Simulation summary

Calculations on the reaction Sc(acac)2* + F* → Sc vacancy + ScF(acac)2(g) at a top Sc atom (originally bonded to 6 F) on ScF3(100) (6-fold coordinated site) (in-plane supercell area: 1.62 nm2) with r2SCAN+rVV10 (remark: not checked against measurements; a state may be metastable; crowded by its periodic images; includes a rearrangement of the surface; the vacancy's form may be peculiar to r2SCAN+rVV10) yield an energy change on desorption of the etch product of 4.15 eV.